{"formula": "the reaction O2* → 2 O* on Ir(111) precovered with 3.1 acac per nm²", "case": "1.61 nm² cell, acac: acetylacetonate", "xc": "harmonic transition-state theory on RPBE//rev-vdW-DF2", "remark": "the layer has a lower arrangement that the search missed; the barrier may be far too high, as the path may not begin at the reactant's lowest pose; counts from the reactant's rearranged layer; the top may be too high, as its layer is in a higher form than the reactant's; the search may have missed a lower arrangement of the layer; any barrier to entering the layer is left out", "log10 γ (reaction probability per gas-phase collision with the surface, no blocking by the layer, 300 °C)": -1.7}
{"formula": "reaction AlH3* + CuI* → AlH3I* + Cu* on Cu(111)", "xc": "harmonic transition-state theory on r²SCAN+rVV10//rev-vdW-DF2", "remark": "the same calculation in rev-vdW-DF2 missed its lab check on barriers; a bond is so stretched that an adsorbate may be little more than its pieces; close to its periodic image, so may depend on the cell's size; the barrier may be too low, as DFT didn't follow the whole path; no saddle was found on the path", "log10 of the reverse reaction rate per site in s⁻¹ at unit coverages and 300 °C": 12.1}
{"formula": "amorphous SiO2 with 4.1×10¹⁴ OH/cm²", "case": "reaction [C2H3O2]* + Mo(NtBu)2(NMe2)2 → NMe2* + [C2H3O2]Mo(NtBu)2(NMe2) (Mo(NtBu)2(NMe2)2 = bis(tert-butylimido)bis(dimethylamido)molybdenum) at a full inhibitor layer of acetic acid (bound by AcOH + OH* → C2H3O2* + H2O; 3.4 per nm²), 1.45 nm² periodic slab model", "xc": "optB88-vdW//r²SCAN+rVV10", "remark": "not checked against measurements; one patch of a glass that a learned potential made; the slab has a lower form", "ΔE, separated reactants → adsorbed products [eV]": -1.20, "reaction energy from the separated reactants to the separated products [eV]": 0.15}
{"formula": "[Ir(OH)5(H2O)]⁻ in aqueous solution", "case": "geometry: octahedral, multiplicity: 2", "xc": "ωB97M-V/SMD//B3LYP-D4 with no outer waters", "E(HOMO) [eV]": -8.639, "energy of the lowest unoccupied molecular orbital (which may be diffuse) [eV]": -0.444, "solvation energy ΔE_solv in implicit solvent [kJ mol⁻¹]": -371.5, "magnitude of the dipole moment with the center of mass as origin [D]": 3.96}
{"formula": "B-decorated (0001) Σ7 twist GB in HCP Ru", "case": "interstitial site, solute coverage 2.26 atoms/nm²", "xc": "r²SCAN", "remark": "the solute changed the boundary's structure", "min. B-Ru interatomic distance, d_min [Å]": 2.08, "Bader partial charge on the B solute [e]": -0.09, "Δδn (normal expansion, relative to clean GB) [Å]": 0.12}
{"formula": "a-InGaZnO4 obtained at a quenching rate of 3 K ps⁻¹", "case": "In atom (bonded to 5 O; to 6 O without the defect; 2.96 Å from the defect) at interstitial H (charge +1; as a hydroxyl; nearest metals Ga at 2.5 Å, Ga at 2.5 Å, In at 2.7 Å, In at 2.7 Å and In at 3.0 Å)", "xc": "r²SCAN", "remark": "not checked against measurements; a learned potential made the glass; without the cell's charged background, about 0.2 eV higher per unit of positive charge; with the core hole its sign may differ", "initial-state ΔBE(In 1s) vs. the In mean in the defect-free film [eV]": 0.14, "change in the atom's initial-state In 1s binding energy on introducing the defect [eV]": 0.15}
{"formula": "hydroxylated m-ZrO2(-111) with 4.5 × 10¹⁴ bridging OH/cm²", "case": "reaction MoO2Cl2 → MoO2Cl* + Cl*, 1.33 nm² periodic slab model", "xc": "ωB97M-V//r²SCAN+rVV10", "remark": "r2SCAN+rVV10 missed its lab check on barriers; includes a rearrangement of the surface; other bonds change too", "activation barrier from the adsorbed state [eV]": 0.59}
{"formula": "4H-SiC(0001) slab with each top Si singly terminated by OH, after one-for-one replacement of OH with Cl to a coverage of 1.0 Cl/nm²", "case": "reaction OH(surface) + 1/2 Cl2(g) → Cl(surface) + 1/2 O2(g) + 1/2 H2(g), in-plane supercell area: 0.98 nm2", "xc": "r²SCAN+rVV10", "remark": "this method missed its lab check on metals; on the hexagonally stacked one of this polytype's two terraces; the starting surface has a lower form", "average reaction energy from zero to this coverage [eV]": 1.92}
{"formula": "atomic F on the Rh(111) surface", "case": "1.8 F atoms/nm², most stable site", "xc": "RPBE on rescaled rev-vdW-DF2 geometries", "remark": "the same calculation in rev-vdW-DF2 missed its lab check on pure metals", "adsorption energy (F taken from gaseous HF minus ½ H2, negative if exothermic) [eV]": 0.32}
{"formula": "amorphous Si3N4 with 4.3 NH2 and 4.3 NH per nm²", "case": "reaction [C6H5S]* + Ru(tmm)(CO)3 → [C6H5S]Ru(tmm)(CO)2* + CO (Ru(tmm)(CO)3 = tricarbonyl(trimethylenemethane)ruthenium) at a full inhibitor layer of benzenethiol (bound by PhSH + NH2* → C6H5S* + NH3; 3.4 per nm²), 1.16 nm² cell, gas at 10 Pa", "xc": "transition-state theory on HSE06-D3(BJ)//r²SCAN+rVV10", "remark": "not checked against measurements; a higher saddle may lie on the way; an unconfirmed saddle; its edge-sharing tetrahedra may be unusually reactive; one patch of a glass that a learned potential made; the slab has a lower form; with estimated vibrations", "log10 of the site-normalized net reaction rate in s⁻¹ at 150 °C, with competing channels neglected": -32.7, "log10 of the site-normalized net reaction rate in s⁻¹ at 250 °C, with competing channels neglected": -26.5, "log10 of the site-normalized net reaction rate in s⁻¹ at 350 °C, with competing channels neglected": -22.3}
{"formula": "ZrO2 in the tetragonal P42/nmc structure with La replacing 6.25% of the cations, charge-balanced by vacancies on 1.56% of the O sites", "case": "zero stress, one Zr30La2O63 special quasirandom structure (SQS)", "xc": "r²SCAN+rVV10", "volume per cation [Å^3]": 34.23}
{"formula": "elementary step NH3* + Br* → NH2* + HBr* on Mo(321)", "xc": "harmonic transition-state theory on optB88-vdW//rev-vdW-DF2", "remark": "the same calculation in rev-vdW-DF2 missed its lab check on barriers; only an estimate, as no saddle converged", "log10 of the forward rate coefficient in s⁻¹ per surface site at 200 °C, for unit coverages of the reactants": -2.8, "log10 of the forward rate coefficient in s⁻¹ per surface site at 300 °C, for unit coverages of the reactants": -0.1, "log10 of the forward rate coefficient in s⁻¹ per surface site at 400 °C, for unit coverages of the reactants": 1.8, "log10 of the reverse reaction rate per site in s⁻¹ at unit coverages and 300 °C": 11.9}
{"formula": "slab model of the monoclinic Hf0.5Zr0.5O2 (-111) surface (P21/c, free-standing, 3 cation layers)", "case": "Hf and Zr on alternate atomic planes, top and bottom surfaces each with 4 × (2 F in place of one O) per 44 Å² cell", "xc": "r²SCAN+rVV10", "remark": "the same calculation in HSE06 missed its lab check; the k-mesh can miss a band edge", "bulk-referenced ionization potential (average of the two surfaces) [eV]": 9.76}
{"formula": "In-Ga-Zn oxide (amorphous, 1:4:1 metal atomic ratio)", "case": "O atom (bonded to 3 Ga; to 3 Ga and 1 Zn without the defect; 2.89 Å from the defect) at an O vacancy holding one H (charge +1; as H on metal; the missing O was bonded to 1 In and 2 Ga; nearest metals Zn at 2.0 Å, In at 2.3 Å, Ga at 2.7 Å, Ga at 3.1 Å and Ga at 3.4 Å)", "xc": "HSE06 on r²SCAN geometries", "remark": "such values missed their lab check; a learned potential made the glass; includes a lasting rearrangement of the glass", "nuclear quadrupole coupling constant C_Q of ¹⁷O [MHz]": 5.20}
{"formula": "OH-terminated disordered RuO2 layer on Ru(0001) at 3.8 OH/nm², modelling native ruthenium oxide", "case": "reaction Ru(tmm)(CO)3 → Ru(tmm)(CO)2* + CO (Ru(tmm)(CO)3 = tricarbonyl(trimethylenemethane)ruthenium) at a full inhibitor layer of bis(dimethylamino)dimethylsilane (bound by SiMe2(NMe2)2 + H* → SiC4H12N* + C2H7N; 1.9 per nm²), 1.57 nm² slab cell, gas phase at 10 Pa", "xc": "transition-state theory on r²SCAN+rVV10", "remark": "not checked against measurements; a spectator ligand has slipped on or left its metal; from a constrained structure, not a true saddle; one patch of a glass that a learned potential made; the constraint may raise the top; the true top may be higher; with estimated vibrations", "log10 of the site-normalized net reaction rate in s⁻¹ at 150 °C, with competing channels neglected": -24.4, "log10 of the site-normalized net reaction rate in s⁻¹ at 250 °C, with competing channels neglected": -19.9, "log10 of the site-normalized net reaction rate in s⁻¹ at 350 °C, with competing channels neglected": -16.9}
{"formula": "aqueous-phase silicon–nitrogen bond cleavage by HF in hydrogen-rich nitride or polysilazane modeled as the SiH(NH2)2–NHSiH3 cluster", "case": "with 3 extra explicit water molecules and 1 M etchant, via an associative route", "xc": "r²SCAN-D4/SMD//B3LYP-D4", "remark": "this method missed its lab check", "Gibbs free energy of association of the separated reactants into the reactant complex at 25 °C [kJ mol⁻¹]": 3.2, "Gibbs free energy of the first transition state (Si-F bond formation) relative to the separated reactants at 25 °C [kJ mol⁻¹]": 10.5, "ΔG for forming the first intermediate, an adduct, from the separate reactants at 25 °C [kJ mol⁻¹]": -52.6, "Gibbs energy ΔG of the 2nd intermediate (addition complex) relative to the infinitely separated reactants at 25 °C [kJ mol⁻¹]": -12.0, "ΔG(25 °C) for separated reactants → TS3 (H transfer accompanying Si–O formation) [kJ mol⁻¹]": 5.1, "Gibbs free energy of the third intermediate (adduct) relative to the separated reactants at 25 °C [kJ mol⁻¹]": -68.4}
{"formula": "single gold atom adsorbed on a suspended InSe monolayer", "xc": "HSE", "remark": "not checked against measurements", "binding energy of the free neutral atom to the sheet (positive if bound) [eV]": 0.79}
{"formula": "reaction Ni(tmeda)* → Ni* + tmeda* on Ni/Si-terminated NiSi(111)", "case": "tmeda: tetramethylethylenediamine", "xc": "rev-vdW-DF2", "remark": "this method missed its lab check", "forward barrier Ea,fwd, referenced to the adsorbed reactant [eV]": 0.95}
{"formula": "near-interface H_i at the GaN(0001)/pseudomorphic Al0.25Ga0.75N interface", "case": "5.2 Å into the Al0.25Ga0.75N from interface 2, the N face, (000-1), of GaN against Al0.25Ga0.75N, bonded to 1 Ga + 1 N at charge +1, bonded to 3 Ga at charge -1", "xc": "TASK", "remark": "one site in one model; the same calculation in HSE06 missed its lab check", "+1/-1 CTL relative to the GaN VBM [eV]": 2.32}
{"formula": "rutile titanium(IV) oxide", "case": "Ti-site Ga, charge +1, spin 1, about Cs symmetry, nucleus: O with 1 Ga at 2.02 Å and 2 Ti at 2.12 to 2.13 Å, with the most spin, mean of 2 alike", "xc": "PBEsol on HSE06 geometries", "a_iso(¹⁷O) [MHz]": -11.1, "¹⁷O axial hyperfine parameter b with A∥ = a + 2b [MHz]": -43.8, "electric quadrupole interaction constant eQV_zz/h of O-17 [MHz]": -7.73, "local spin population from Voronoi analysis [electrons]": 0.600}
{"formula": "nickel", "sg": "Fm-3m", "case": "substitutional Rh", "xc": "RPBE", "remark": "this method missed its lab check", "elastic dipole P, with Pij = P δij (positive for expansion of the host) [eV]": 4.5}
{"formula": "cubic Y2O3", "sg": "Ia-3", "case": "interstitial N", "xc": "DD-RSH-CAM", "remark": "a lower state may be missing; the host's gap may be too wide; this method missed its lab check", "E(+2/+3) - E_VBM [eV]": 1.71, "E_CBM - E(+2/+3) [eV]": 5.38, "acceptor ionization energy (-1/0) [eV]": 4.21, "E_CBM - E(-1/0) [eV]": 2.87}
{"formula": "bare Si(111)-(2×2) surface with adatoms", "case": "reaction BH3(g) → BH2* + H* (dissociative adsorption; BH2 goes to the Si rest atom and H to the Si adatom) at an adatom and the nearest rest atom (bare Si and bare Si), 1.54 nm² simulation cell", "xc": "RPBE//r²SCAN+rVV10", "remark": "not checked against measurements", "adsorption energy of the reactant before it reacts (negative values mean binding) [eV]": -1.21, "E_rxn (product vs. separated reactants) [eV]": -1.23}
{"formula": "Si2H6* + F* -> SiH3SiH2* + HF* step on the Si-terminated tetragonal MoSi2(112) slab", "xc": "harmonic transition-state theory on r²SCAN+rVV10//rev-vdW-DF2", "remark": "the same calculation in rev-vdW-DF2 missed its lab check on barriers; a lower path, on which other bonds change too, may exist", "log10 of the forward rate coefficient in s⁻¹ per surface site at 200 °C, for unit coverages of the reactants": -7.9, "log10 of the forward rate coefficient in s⁻¹ per surface site at 300 °C, for unit coverages of the reactants": -4.4, "log10 of the forward rate coefficient in s⁻¹ per surface site at 400 °C, for unit coverages of the reactants": -2.0, "log10 of the reverse reaction rate per site in s⁻¹ at unit coverages and 300 °C": 2.8}